compound; case; functional; remark; result
gas-phase DEA channel BCl(OH) + e⁻ → BCl + OH⁻; -; r2SCAN-D4//ωB97X-D3(BJ); not checked against measurements; thermodynamic threshold (T = 0 K) 3.31 eV
OH-terminated amorphous SiO2 (4.1 OH nm⁻²); "MoOCl4 adsorbed on a full inhibitor layer of bis(dimethylamino)dimethylsilane (bound by SiMe2(NMe2)2 + H* → SiC4H12N* + C2H7N; 2.1 per nm²), less one molecule per cell,, surface cell area 1.45 nm²"; HSE06-D3(BJ)//r2SCAN+rVV10; "not checked against measurements; its electronic state is in doubt; one patch of a glass that a learned potential made; the adsorbed precursor is ionized, so this holds only at about one per cell; the reference layer relaxed to a lower form; the slab has a lower form"; adsorption energy of the intact molecule, negative when bound -0.85 eV